sphalerite (ZnS), Zn-site Rh (Rh_Zn) / DFT (r2SCAN) (remark: the spin is unsure) / local magnetic moment on the Rh atom in charge state 0, within its PAW sphere: 1.90 μ_B / local magnetic moment on the Rh atom in charge state -1, within its PAW sphere: 1.42 μ_B